| formula | symmetry | system | functional | remark | E(q = -2, Req of q = -3) − E(q = -2, Req of q = -2) [eV] | Huang–Rhys factor in charge state -2, starting from the geometry of charge state -3 | effective vibrational energy ħΩ of the charge -2 state along the -2/-3 configuration coordinate [meV] | effective vibrational energy ħΩ of the charge -3 state along the -2/-3 configuration coordinate [meV] |
|---|---|---|---|---|---|---|---|---|
| HfZrO4 | Pc | vacancy of O next to interstitial H, on the O site with 1 Hf + 2 Zr neighbours at a mean 2.11 Å, net spin 1 μB at charge -2 and 0 μB at charge -3 | r²SCAN | one charge would lose its carrier to a band; such values missed their lab check | 0.94 | 34 | 21 | 19 |